* Zr3NiSi4 (Pm): DFT (PBEsol) mean distance from the Zr site to its first shell of neighbours 2.839 Å